We ran HSE06 on r²SCAN geometries on a Ga atom (bonded to 5 O; 2.69 Å from the defect) at an O vacancy (charge +2; the missing O was bonded to 1 Ga and 2 Zn; nearest metals Zn at 2.2 Å, Zn at 2.4 Å, Ga at 2.5 Å, Ga at 2.7 Å and Ga at 2.7 Å) in amorphous InGaZnO4 quenched at 270 K/ps (remark: such values missed their lab check; a learned potential made the glass; includes a lasting rearrangement of the glass) and found that its quadrupole coupling C_Q of ⁷¹Ga is 16.9 MHz.
When the reactant complex of the gas-phase reaction Al(CH3)3 + SiH(OSiH3)3 → Al(Si(OSiH3)3)(CH3)2 + CH4 (singlet; second reactant: a molecular model of a hydride; surface modeled: silica) is calculated with ωB97X-D3(BJ), the entropy at 298 K and 1 bar relative to the separated reactants is -187.0 J/(mol K), the Al-O distance (additional bond between the two reactants) is 2.03 Å, the Al-O Mayer bond order (additional bond between the two reactants) is 0.36 and the total Hirshfeld charge on the first reactant's atoms is -0.22 e.
When the reaction Ru(Me-amd)(CO)* → Ru(CO)* + Me-amd* on Ru(0001) (Me-amd: N,N'-dimethylacetamidinate) is calculated with harmonic transition-state theory on RPBE//rev-vdW-DF2, the log10 of the forward rate constant in s⁻¹ (200 °C) is 8.6, the log10 of the forward rate constant in s⁻¹ (300 °C) is 9.4, the log10 of the forward rate constant in s⁻¹ (400 °C) is 9.9 and the log10 of the backward rate constant in s⁻¹ (300 °C, per site at unit coverages) is 10.9.
We ran r²SCAN on an Al antisite on the Zr site (Al_Zr) in Zr4Al3 intermetallic (P6/mmm) (site of multiplicity 2 and symmetry 6mm) and found that its relaxation volume (112-site supercell) is -6.0 Å³ and its Bader charge of the antisite Al atom is -0.34 e.